Simulation summary

DFT-PBE gives SnZn₂O₄ (Pbam) a formation energy of -1.5 eV per atom.